Q: What does DFT-HSE06 give for cubic barium oxide (space group F-43m)?
A: The volume per atom is 26 Å3/atom.

Q: What does DFT-PBEsol give for rhombohedral BiScBa$_{2}$O$_{6}$ (space group R-3)?
A: The volume per atom is 15 Å3/atom.